Task: estimate the r2SCAN result for Zr substituting for Ti in C15 TiCo2 (Fd-3m) (12.5% Zr).
Answer: density of states within about 0.4 eV of the Fermi level 1.306 states/eV per atom

Task: estimate the PET-OMat-S (machine-learned potential) result for RhCo(11-20) surface (P-6m2, no. 187) (4.0 Å film).
Answer: surface energy 2.35 J/m²